DFT results

InGaZnO<sub>4</sub> (amorphous, low density, 5.24 g/cm³), O atom (neighbours Ga at 1.78 Å (which has 4 O), Zn at 1.97 Å (4 O), Zn at 1.97 Å (3 O); 2.96 Å from the defect) at an O vacancy holding two H (charge 0; as two H on metals; the missing O was bonded to 2 Ga and 1 Zn; nearest metals Zn at 1.7 Å, Ga at 2.0 Å, Ga at 2.7 Å, Zn at 2.8 Å and Zn at 3.5 Å) | DFT-r2SCAN (remark: such values missed their lab check; a learned potential made the glass; includes a lasting rearrangement of the glass; the sign means little, as η is near 1) | ¹⁷O C_Q 4.60 MHz | electric field gradient asymmetry parameter 0.93
In-Ga-Zn oxide (amorphous, 2:2:1 metal atomic ratio), O atom (bonded to 2 Ga and 1 Zn at 1.85 to 1.94 Å), defect-free, quenched sample 8 | r2SCAN with semicore states (remark: such values missed their lab check; a learned potential made the glass) | ¹⁷O C_Q 6.21 MHz